Task: estimate the r²SCAN result for In migration along the Σ5 (310)[001] symmetric tilt grain boundary in fcc Rh (remark: this method missed its lab check).
Answer: energy of substitutional In above the most favourable In configuration there 0.00 eV, relative energy of the substitutional In–vacancy pair on Rh sites, referenced to the most stable In state there 0.97 eV and E(In interstitial or interstitialcy) − E(most stable In state there) 0.93 eV